rev-vdW-DF2 run on cyclo[CCHCH2CHCCHCH2CH] adsorbed on Pt(111) finished: shortest C–Pt bond length between adsorbate and surface = 2.03 Å, maximum C-C bond length within the adsorbate = 1.53 Å